DFT results

Formula & System & Theory & Remark & d$_{avg}$ of the bonds involved in the stretching mode [Å] & Axial component of the bond's Cartesian interatomic force constant [eV/Å²] & H-bond length d(H···O) [Å] \\
\hline
a-SiO$_2$ terminated by OH at an areal density of 4.1 nm⁻² & band of the O-H stretch of hydrogen-bonded OH bonded to Si (the highest in wavenumber of 3 such; one mode per cell) at the reacting site after the step O-H* + SiMe2(NMe2)2 → O-SiMe(NMe2)2* + CH4, in-plane cell area of 1.5 nm² & r2SCAN+rVV10 & one small patch, and a learned potential made the glass; the product may have lower forms & 0.980 & 40.6 & 1.80 \\